DFT results

Zr3PdNi3Bi4 in Pm by PET-OMat-S (machine-learned potential) => formation energy -0.30 eV per atom